Simulation summary

crystal, space group, system, method, "shortest V–As bond length, q = +1 [angstrom]", off-center displacement of V (charge state +1) [angstrom], "shortest V–As bond length, q = 0 [angstrom]", off-center displacement of V (charge state 0) [angstrom], "shortest V–As bond length, q = -1 [angstrom]", off-center displacement of V (charge state -1) [angstrom]
ordered In0.25Al0.75As, P-43m, "vanadium-on-Al substitution, alloy with an ordered atomic arrangement", r2SCAN, 2.44, 0.01, 2.49, 0.01, 2.52, 0.10